compound	symmetry	system	method	remark	result
ScTiAu₂	P2/m, No. 10	SL with (m, n) = (2, 2)	GGA-PBEsol	-	longitudinal speed of sound in a polycrystal 3.847 km/s; transverse speed of sound in a polycrystal 1.628 km/s; elastic Debye temperature 210.6 K
Mo₂AsP	Pmm2, No. 25	SL with (m, n) = (3, 3)	r²SCAN	-	density 8.079 g/cm³; mean distance to the nearest neighbour 2.489 Å; lattice constant a 3.248 Å; lattice constant b 3.293 Å; lattice constant c 17.17 Å; mean distance from P to its 6 nearest neighbours 2.474 Å
RhAuCd₄	P4/mmm, No. 123	-	PET-MAD-S 1.6 (machine-learned potential)	-	formation energy -0.09 eV/atom
Nb₂Fe	I4/mcm, No. 140	-	LDA	doubtful: it includes the strain energy of another functional's geometry	formation energy -0.09 eV/atom
MgCoPtSi₂	C2/m, No. 12	SL with (m, n) = (1, 1)	HSE06	-	density of states within about 0.4 eV of the Fermi level 0.299 states/eV per atom
KAuAl₂O₄	P-3m1, No. 164	SL with (m, n) = (2, 2)	r²SCAN	-	formation energy -2.24 eV/atom
wurtzite-derived Zn₂SbN₃	Cmc2₁, No. 36	-	TASK	-	mean electron effective mass 0.13 m_e
Te2As2S	-	sheet, two layers, parallel, Te over Te	sX-LDA	-	ionization energy 5.18 eV
CdZn5Se6	R3	-	GGA-PBEsol	-	formation energy -0.64 eV/atom
MnFeCo2Ge2	Pmc21	1 + 1 superlattice	LDA	-	net magnetic moment 1.06 μB/atom
IrRhGe2	P21/c	2 + 2 superlattice	r²SCAN	-	density 11.93 g/cm³; mean distance to the nearest neighbour 2.479 Å; lattice constant a 6.833 Å; lattice constant b 6.371 Å; lattice constant c 5.632 Å; β of the conventional cell 90.02 °
SrCaAg₂AsP	P3m1, No. 156	SL with (m, n) = (1, 1)	TASK	-	hole mass (harmonic mean over directions) 0.118 m_e